[HSE06 on r2SCAN geometries] reduced-density amorphous InGaZnO4 (ρ = 4.75 g cm⁻³), In atom (neighbours O at 2.03, 2.10, 2.15 and 2.23 Å; H at 1.83 Å; nearest metal Ga at 2.96 Å; 1.83 Å from the defect) at an O vacancy holding one H (charge +1; as H on metal; the missing O was bonded to 3 In; nearest metals In at 1.9 Å, In at 2.1 Å, In at 2.1 Å, Zn at 3.2 Å and Zn at 3.4 Å) (remark: such values missed their lab check, which had only other elements; a learned potential made the glass): ¹¹⁵In NQCC (C_Q) = 224 MHz, asymmetry parameter of the nuclear quadrupole interaction = 0.79